First-principles data

## Cu₂CdGeS₃Se (Cm), Bi_Cd defect, 1 out of 4
r2SCAN-L results
remark: doubtful: it includes the strain energy of another functional's geometry
energy of substitution: 2.04 eV

## LiBa₂RuO₆ (Fm3̄m), Sr_Ba defect, 1 out of 8
DFT (LDA) results
remark: doubtful: it includes the strain energy of another functional's geometry
energy of substitution: 0.19 eV

## RhNi₃Al₄ (P4/mmm), Co_Ni defect (site 1 of 2), 1 out of 12
PET-OMat-S (machine-learned potential) results
energy of substitution: 0.16 eV

## Zr₄V₂C₃N₃ (P3m1), Mo_V defect (next to 6 N), 1 out of 6
DFT-r2SCAN results
energy of substitution: 1.31 eV

## B2 FeAl, Zn_Fe defect, 1 out of 16
MACE-MPA-0 (machine-learned potential) results
energy of substitution: 0.61 eV

## Pt₃Ge₂ (Cmcm), Sc_Ge defect (7-fold site), 1 out of 12
PET-MAD-S 1.6 (machine-learned potential) results
energy of substitution: -1.20 eV

## HfZrMoRh (F4̄3m), Ag_Rh defect, 1 out of 8
DFT-r2SCAN results
energy of substitution: 1.73 eV

## stibnite Sb₂S₃ (Pnma), Pd_Sb defect (5-fold site), 1 out of 16
DFT-HSE06 results
remark: doubtful: it includes the strain energy of another functional's geometry
energy of substitution: 0.72 eV

## SrRuO3 (I4/mcm), Zr substituting for Sr, 1 in 8
DFT-r2SCAN results
remark: doubtful
energy of substitution: -0.31 eV

## HfNb₂TiO₈ (Pm), N_O defect (site 4 of 8), 1 out of 16
DFT-PBEsol results
remark: doubtful
energy of substitution: 2.42 eV

## CsRb3Cu2P2 (Pm), K substituting for Cs, 1 in 4
DFT-r2SCAN results
energy of substitution: -0.03 eV

## black ZnP₂, Ni_P defect (site 3 of 4), 1 out of 16
DFT-PBEsol results
energy of substitution: 2.16 eV

## MgV2O4 (Imma), Sb substituting for Mg, 1 in 4
DFT-r2SCAN results
energy of substitution: 6.58 eV

## Br$_2$CsF$_2$Rb (I4mm, No. 107), potassium on the rubidium site, 1 out of 5
r2SCAN+D3(BJ)-ATM results
energy of substitution: 0.07 eV

## Si (Ia3̄), Pd_Si defect, 1 out of 64
r2SCAN+rVV10 results
energy of substitution: 0.13 eV

## orthorhombic MgGeN₂ (Pna2₁), Au_Mg defect, 1 out of 8
MACE-MPA-0 (machine-learned potential) results
energy of substitution: 4.87 eV

## BaInSnH (P3m1), Si substituting for In, 1 in 9
WC results
remark: doubtful: it includes the strain energy of another functional's geometry
energy of substitution: 0.60 eV

## SbAs₃Te₆ (P2₁/m), Pb_As defect (site 1 of 3), 1 out of 12
vdW-DF2 results
remark: doubtful: it includes the strain energy of another functional's geometry
energy of substitution: -0.22 eV

## D022 NbAl3 (I4/mmm), Rh substituting for Nb, 1 in 9
AM05 results
remark: doubtful: it includes the strain energy of another functional's geometry
energy of substitution: 0.36 eV

## Ti4MoBi (C2/m), Pb substituting for Bi, 1 in 6
PET-MAD-S 1.6 (machine-learned potential) results
energy of substitution: 0.08 eV

## Ge₆SSeTe₄ (Pm), Cu_Ge defect (next to 1 S and 5 Te), 1 out of 24
DFT (LDA) results
remark: doubtful: it includes the strain energy of another functional's geometry
energy of substitution: 0.39 eV

## BaMg₂AgGe (I4mm), Sn_Ge defect, 1 out of 5
TM results
remark: doubtful: it includes the strain energy of another functional's geometry
energy of substitution: 0.02 eV

## SrTaNO2 (P4mm), S substituting for N, 1 in 6
rev-vdW-DF2 results
remark: doubtful: it includes the strain energy of another functional's geometry
energy of substitution: 0.44 eV

## ScInGaN₃ (C2/m), Al_Ga defect (site 1 of 2), 1 out of 4
PET-MAD-S 1.6 (machine-learned potential) results
energy of substitution: -2.17 eV

## YGe (Pnma), Al_Ge defect, 1 out of 16
DFT-PBEsol results
energy of substitution: 0.87 eV

## CoNiSi4 (Pmmn), Al substituting for Co, 1 in 4
DFT-PBEsol results
energy of substitution: 3.96 eV

## LaYO3 (P-6m2), Sr substituting for La, 1 in 6
PET-MAD-S 1.6 (machine-learned potential) results
energy of substitution: 2.56 eV

## CaNbPd₆ (P4/mmm), Mg_Ca defect, 1 out of 4
DFT-HSE06 results
energy of substitution: -0.01 eV

## PtNi3Si5 (P3m1), Ga substituting for Si (site 5 of 5), 1 in 20
PET-OMat-S (machine-learned potential) results
energy of substitution: 0.24 eV

## Ca₂Ir₄NiP₃ (P4̄m2), Cu_Ir defect (site 3 of 3), 1 out of 12
DFT-HSE06 results
remark: doubtful: it includes the strain energy of another functional's geometry
energy of substitution: 0.37 eV

## IrRhNi₂Al₄ (P4/mmm), Co_Ni defect, 1 out of 8
DFT-PBEsol results
energy of substitution: 0.14 eV

## Nb₅Se₄ (I4/m), Cl_Se defect, 1 out of 12
PET-OMat-S (machine-learned potential) results
energy of substitution: 0.99 eV